{"formula": "Y3Al5", "sg": "Cmcm", "xc": "DFT (r2SCAN)", "unscreened plasma energy of free electrons [eV]": 3.31, "least unscreened plasma energy over polarisations [eV]": 2.71, "lowest plasmon [eV]": 13.97, "plasmonic quality −ε1/ε2 at 633 nm": 0.10, "sunlight absorbed by an opaque piece [%]": 42, "daylight through a 10 nm film [%]": 30}